Computed values

Calculations on (Be, H) co-doped rutile TiO2 (1 Ti-site Be and 2 interstitial H in 8 f.u.) (lowest arrangement found, stress-free, space group P1) with DFT (PBEsol) (remark: not checked against measurements; the rutile cell is partly reconstructed) yield a lowest non-acoustic phonon frequency at the gamma point (26-atom cell, LO-TO splitting omitted) of 86 cm⁻¹ and a max. optical phonon freq. at Γ (26-atom cell, no NAC) of 3385 cm⁻¹.
Calculations on perovskite SrTiO3 with 1 Al_Ti and 1 Nb_Ti substitutions in 4 formula units (lowest arrangement found, stress-free, space group P4/m) with DFT (PBEsol) (remark: not checked against measurements) yield a lowest non-acoustic phonon frequency at the gamma point (20-atom cell, LO-TO splitting omitted) of 77 cm⁻¹ and a max. optical phonon freq. at Γ (20-atom cell, no NAC) of 834 cm⁻¹.
With DFT (PBEsol), we obtain for rutile TiO2 with 1 La for Ti and 1 interstitial Li in 8 formula units (lowest arrangement found, stress-free, space group P1) (remark: not checked against measurements; the rutile cell is partly reconstructed) a lowest non-acoustic phonon frequency at the gamma point (25-atom cell, LO-TO splitting omitted) of 71 cm⁻¹ and a max. optical phonon freq. at Γ (25-atom cell, no NAC) of 832 cm⁻¹.
Calculations on an anatase TiO2/SnO2 (100) superlattice (1 and 1 cation planes in turn, stress-free, space group Pmma) with DFT (PBEsol) (remark: not checked against measurements) yield a lowest non-acoustic phonon frequency at the gamma point (24-atom cell, LO-TO splitting omitted) of 36 cm⁻¹ and a max. optical phonon freq. at Γ (24-atom cell, no NAC) of 784 cm⁻¹.
Calculations on the perovskite modification of LaAlO3 ((001) film at 0% biaxial strain, space group P-1) with DFT (PBEsol) (remark: not checked against measurements; its symmetry isn't settled) yield a lowest non-acoustic phonon frequency at the gamma point (20-atom cell, LO-TO splitting omitted) of 28 cm⁻¹ and a max. optical phonon freq. at Γ (20-atom cell, no NAC) of 753 cm⁻¹.
Calculations on perovskite CaZrO3 ((001) film at +1% biaxial strain, space group P21/m) with DFT (PBEsol) (remark: not checked against measurements) yield a lowest non-acoustic phonon frequency at the gamma point (20-atom cell, LO-TO splitting omitted) of 75 cm⁻¹ and a max. optical phonon freq. at Γ (20-atom cell, no NAC) of 751 cm⁻¹.
With DFT (PBEsol), we obtain for Al-doped anatase TiO2 with 1 Al on the Ti sublattice and 1 Li at interstitial sites per 8 f.u. (lowest arrangement found, stress-free, space group P222) (remark: not checked against measurements) a lowest non-acoustic phonon frequency at the gamma point (25-atom cell, LO-TO splitting omitted) of 77 cm⁻¹ and a max. optical phonon freq. at Γ (25-atom cell, no NAC) of 804 cm⁻¹.
With DFT (PBEsol), we obtain for perovskite BaTiO3 with 2 Ga for Ti and 1 O vacancy in 8 formula units (lowest arrangement found, stress-free, space group P4mm) (remark: not checked against measurements) a lowest non-acoustic phonon frequency at the gamma point (39-atom cell, LO-TO splitting omitted) of 57 cm⁻¹ and a max. optical phonon freq. at Γ (39-atom cell, no NAC) of 790 cm⁻¹.
Calculations on anatase TiO2 co-doped with 1 Bi and 1 Ta on Ti sites per 8 formula units (lowest arrangement found, stress-free, space group P1) with DFT (PBEsol) (remark: not checked against measurements) yield a lowest non-acoustic phonon frequency at the gamma point (24-atom cell, LO-TO splitting omitted) of 47 cm⁻¹ and a max. optical phonon freq. at Γ (24-atom cell, no NAC) of 908 cm⁻¹.
With DFT (PBEsol), we obtain for a rutile-type TiO2–GeO2 superlattice with (001) interfaces (2 and 2 cation planes in turn, stress-free, space group P-421m) (remark: not checked against measurements) a lowest non-acoustic phonon frequency at the gamma point (12-atom cell, LO-TO splitting omitted) of 45 cm⁻¹ and a max. optical phonon freq. at Γ (12-atom cell, no NAC) of 799 cm⁻¹.
With DFT (PBEsol), we obtain for the perovskite modification of BaSnO3 ((001) film at +2% biaxial strain, space group Fmmm) (remark: not checked against measurements; its symmetry isn't settled; a negative frequency is imaginary) a lowest non-acoustic phonon frequency at the gamma point (20-atom cell, LO-TO splitting omitted) of -14 cm⁻¹ and a max. optical phonon freq. at Γ (20-atom cell, no NAC) of 702 cm⁻¹.
Calculations on anatase TiO2 co-doped with 1 Zn and 1 W on Ti sites per 8 formula units (lowest arrangement found, stress-free, space group P-42m) with DFT (PBEsol) (remark: not checked against measurements) yield a lowest non-acoustic phonon frequency at the gamma point (24-atom cell, LO-TO splitting omitted) of 62 cm⁻¹ and a max. optical phonon freq. at Γ (24-atom cell, no NAC) of 842 cm⁻¹.
Calculations on the perovskite modification of SrTiO3 ((111) film clamped to the lattice of SrRuO3, space group R3c) with DFT (PBEsol) (remark: not checked against measurements) yield a lowest non-acoustic phonon frequency at the gamma point (20-atom cell, LO-TO splitting omitted) of 32 cm⁻¹ and a max. optical phonon freq. at Γ (20-atom cell, no NAC) of 819 cm⁻¹.
With DFT (PBEsol), we obtain for anatase TiO2 co-doped with 1 Sc and 1 Ta on Ti sites per 8 formula units (lowest arrangement found, stress-free, space group P-42m) (remark: not checked against measurements) a lowest non-acoustic phonon frequency at the gamma point (24-atom cell, LO-TO splitting omitted) of 51 cm⁻¹ and a max. optical phonon freq. at Γ (24-atom cell, no NAC) of 865 cm⁻¹.
Calculations on the Ruddlesden-Popper form of Ca3Ti2O7 ((001) film at 0% biaxial strain, space group Cmc21) with DFT (PBEsol) (remark: not checked against measurements) yield a lowest non-acoustic phonon frequency at the gamma point (24-atom cell, LO-TO splitting omitted) of 103 cm⁻¹ and a max. optical phonon freq. at Γ (24-atom cell, no NAC) of 789 cm⁻¹.
With DFT (PBEsol), we obtain for the Ruddlesden-Popper form of Sr5Ti4O13 ((001) film clamped to the lattice of SrVO3, space group Ccce) (remark: not checked against measurements) a lowest non-acoustic phonon frequency at the gamma point (44-atom cell, LO-TO splitting omitted) of 63 cm⁻¹ and a max. optical phonon freq. at Γ (44-atom cell, no NAC) of 854 cm⁻¹.
With DFT (PBEsol), we obtain for rutile TiO2 with 1 N for O and 1 F for O in 8 formula units (lowest arrangement found, stress-free, space group Cm) (remark: not checked against measurements) a lowest non-acoustic phonon frequency at the gamma point (24-atom cell, LO-TO splitting omitted) of 52 cm⁻¹ and a max. optical phonon freq. at Γ (24-atom cell, no NAC) of 839 cm⁻¹.
Calculations on (Zn, H) co-doped rutile TiO2 (1 Ti-site Zn and 2 interstitial H in 8 f.u.) (lowest arrangement found, stress-free, space group Cm) with DFT (PBEsol) (remark: not checked against measurements) yield a lowest non-acoustic phonon frequency at the gamma point (26-atom cell, LO-TO splitting omitted) of 71 cm⁻¹ and a max. optical phonon freq. at Γ (26-atom cell, no NAC) of 3201 cm⁻¹.
With DFT (PBEsol), we obtain for anatase TiO2 co-doped with 2 Ga and 2 Sb on Ti sites per 8 formula units (lowest arrangement found, stress-free, space group P2) (remark: not checked against measurements) a lowest non-acoustic phonon frequency at the gamma point (24-atom cell, LO-TO splitting omitted) of 66 cm⁻¹ and a max. optical phonon freq. at Γ (24-atom cell, no NAC) of 810 cm⁻¹.
Calculations on rutile TiO2 with 1 Zn for Ti and 1 O vacancy in 8 formula units (lowest arrangement found, stress-free, space group Cm) with DFT (PBEsol) (remark: not checked against measurements) yield a lowest non-acoustic phonon frequency at the gamma point (23-atom cell, LO-TO splitting omitted) of 62 cm⁻¹ and a max. optical phonon freq. at Γ (23-atom cell, no NAC) of 842 cm⁻¹.
Calculations on rutile TiO2 with 2 Al for Ti and 1 O vacancy in 8 formula units (lowest arrangement found, (101) film strained 50% of the way to the lattice of SnO2, space group P1) with DFT (PBEsol) (remark: not checked against measurements) yield a lowest non-acoustic phonon frequency at the gamma point (23-atom cell, LO-TO splitting omitted) of 79 cm⁻¹ and a max. optical phonon freq. at Γ (23-atom cell, no NAC) of 834 cm⁻¹.
Calculations on perovskite-type BaTiO3 in which zirconium replaces 2 of the titanium atoms in 8 formula units (one quasi-random cell, stress-free, space group Cm) with DFT (PBEsol) (remark: not checked against measurements) yield a lowest non-acoustic phonon frequency at the gamma point (40-atom cell, LO-TO splitting omitted) of 86 cm⁻¹ and a max. optical phonon freq. at Γ (40-atom cell, no NAC) of 808 cm⁻¹.
With DFT (PBEsol), we obtain for Ga-substituted rutile TiO2 (8-f.u. supercell, 2 Ga_Ti, 1 oxygen vacancy) (lowest arrangement found, (110) film clamped to the lattice of SnO2, space group P1) (remark: not checked against measurements; for one orientation of the dopants) a lowest non-acoustic phonon frequency at the gamma point (23-atom cell, LO-TO splitting omitted) of 79 cm⁻¹ and a max. optical phonon freq. at Γ (23-atom cell, no NAC) of 805 cm⁻¹.
Calculations on anatase TiO2 with 1 Mg for Ti and 1 O vacancy in 8 formula units (lowest arrangement found, stress-free, space group Cm) with DFT (PBEsol) (remark: not checked against measurements; the anatase cell is probably only metastable) yield a lowest non-acoustic phonon frequency at the gamma point (23-atom cell, LO-TO splitting omitted) of 50 cm⁻¹ and a max. optical phonon freq. at Γ (23-atom cell, no NAC) of 910 cm⁻¹.
Calculations on RP-phase Sr3Ti2O7 co-doped with 1 La at the Sr site and 1 Al at the Ti site per 2 f.u. (lowest arrangement found, stress-free, space group Pm) with DFT (PBEsol) (remark: not checked against measurements) yield a lowest non-acoustic phonon frequency at the gamma point (24-atom cell, LO-TO splitting omitted) of 44 cm⁻¹ and a max. optical phonon freq. at Γ (24-atom cell, no NAC) of 833 cm⁻¹.
With DFT (PBEsol), we obtain for the perovskite modification of SrZrO3 ((001) film at +2% biaxial strain, space group Pnma) (remark: not checked against measurements) a lowest non-acoustic phonon frequency at the gamma point (20-atom cell, LO-TO splitting omitted) of 79 cm⁻¹ and a max. optical phonon freq. at Γ (20-atom cell, no NAC) of 757 cm⁻¹.
With DFT (PBEsol), we obtain for (Ca, H) co-doped rutile TiO2 (1 Ti-site Ca and 2 interstitial H in 8 f.u.) (lowest arrangement found, stress-free, space group Cm) (remark: not checked against measurements) a lowest non-acoustic phonon frequency at the gamma point (26-atom cell, LO-TO splitting omitted) of 82 cm⁻¹ and a max. optical phonon freq. at Γ (26-atom cell, no NAC) of 3222 cm⁻¹.
Calculations on the perovskite modification of SrTiO3 ((111) film clamped to the lattice of SrIrO3, space group Cc) with DFT (PBEsol) (remark: not checked against measurements; its symmetry isn't settled) yield a lowest non-acoustic phonon frequency at the gamma point (20-atom cell, LO-TO splitting omitted) of 27 cm⁻¹ and a max. optical phonon freq. at Γ (20-atom cell, no NAC) of 811 cm⁻¹.
With DFT (PBEsol), we obtain for perovskite BaTiO3 with 1 Mg_Ti and 2 Ta_Ti substitutions in 8 formula units (lowest arrangement found, stress-free, space group Cm) (remark: not checked against measurements) a lowest non-acoustic phonon frequency at the gamma point (40-atom cell, LO-TO splitting omitted) of 86 cm⁻¹ and a max. optical phonon freq. at Γ (40-atom cell, no NAC) of 803 cm⁻¹.
With DFT (PBEsol), we obtain for the perovskite modification of SrTiO3 ((001) film clamped to the lattice of LaNiO3, space group I4cm) (remark: not checked against measurements) a lowest non-acoustic phonon frequency at the gamma point (20-atom cell, LO-TO splitting omitted) of 100 cm⁻¹ and a max. optical phonon freq. at Γ (20-atom cell, no NAC) of 841 cm⁻¹.
With DFT (PBEsol), we obtain for rutile TiO2 codoped with 1 Al_Ti and 1 Ta_Ti per 8 f.u. (lowest arrangement found, (101) film clamped to the lattice of RuO2, space group P1) (remark: not checked against measurements; for one orientation of the dopants) a lowest non-acoustic phonon frequency at the gamma point (24-atom cell, LO-TO splitting omitted) of 43 cm⁻¹ and a max. optical phonon freq. at Γ (24-atom cell, no NAC) of 857 cm⁻¹.
Calculations on the perovskite modification of YScO3 (stress-free, space group Pnma) with DFT (PBEsol) (remark: not checked against measurements) yield a lowest non-acoustic phonon frequency at the gamma point (20-atom cell, LO-TO splitting omitted) of 92 cm⁻¹ and a max. optical phonon freq. at Γ (20-atom cell, no NAC) of 658 cm⁻¹.